- substitutional Cu on the Ni site at the Σ3 (112)[11̄0] symmetric tilt grain boundary of CsCl-type NiAl, Γ = 1/0.80 atoms/nm²: r2SCAN (remark: not checked against measurements) minimum segregation energy over all sites, relative to a substitutional site in bulk NiAl (negative if bound) -0.15 eV